According to r2SCAN+rVV10, rhodium (100) surface, bare before adsorption, with 27.9 × 10¹⁴ O atoms/cm² adsorbed (1.15 nm² cell) (remark: a rebuilt layer, which a real surface needn't reach; from a provisional projection; its electronic state is in doubt) has a mean O-Rh ICOHP (added O bonded to 3 Rh) of -3.57 eV and a mean O-Rh bond order ICOBI (added O bonded to 3 Rh) of 0.53.